an isolated slab with 5 metal-atom layers built from bulk ferroelectric Pca21 Hf0.5Zr0.5O2 in the (111) orientation (polarization along c, alternating Hf and Zr planes, 1 × (O²⁻ added at +P, O²⁻ taken off at −P) per 45 Å² cell) was studied in r²SCAN+rVV10 (remark: not checked against measurements), where its vacuum level step across the film (positive-polarization side minus negative-polarization side) equals 0.28 eV and its ionisation energy minus that of the adsorbate-free film (taken from the bulk valence band edge, mean of both sides) equals -1.14 eV.